Simulation summary

a-Nb0.9Sc0.1O2.4 on a GaN substrate | r2SCAN with hybrid band edges (remark: a learned potential made the glass) | hole barrier 1.227 eV
W2B/4H-SiC (000-1) interface | r²SCAN | interface energy 2.84 J/m²
rhombohedral Ba3W2O9 (11-23) contacted by C15 YPt2 (110) | r2SCAN+rVV10 with HSE06 band edges (remark: this method failed a lab check: a barrier's change between two metals on one substrate) | electron barrier 0.81 eV | hole barrier 4.11 eV
P41212 SiO2(001) on R-3 BaSnF6(10-10) | r2SCAN+rVV10 | work of separation 0.81 J/m² | shortest distance across 1.60 Å | interface dipole -0.48 eV
Ta5Si3/3C-SiC (110) interface | r²SCAN | interface energy 2.55 J/m²
Ir (111)–NbO (110) (niobium monoxide type) interface | r2SCAN+rVV10 | spacing 2.00 Å
junction between Ge0.34375Si0.65625 and Ge0.8125Si0.1875 on a (110) Si0.46875Ge0.53125 substrate | HSE06 with spin–orbit coupling | electron barrier from the first layer into the second 0.226 eV | hole barrier from the first layer into the second -0.424 eV | calculated first layer's gap 0.994 eV | calculated second layer's gap 0.796 eV
RuO2 on β-Ga2O3(010) | r2SCAN with HSE06 band edges (remark: this method failed its lab check) | electron barrier 1.48 eV | hole barrier 2.70 eV